Task: estimate the r²SCAN+rVV10 result for RuO4 adsorbed on a full inhibitor layer of trimethoxy(phenyl)silane (bound by SiPh(OMe)3 + H* → SiC8H11O2* + CH4O; 2.1 per nm²), less one molecule per cell, on amorphous SiO2 with 4.1 OH per nm² (1.45 nm² cell) (remark: one patch of a glass that a learned potential made; the reference layer relaxed to a lower form; the slab has a lower form).
Answer: nearest-neighbor distance from the molecule's Ru to surface O 3.12 Å, Ru height of the precursor above the pristine layer's top heavy atom -3.0 Å and Bader net charge of the adsorbate -0.04 e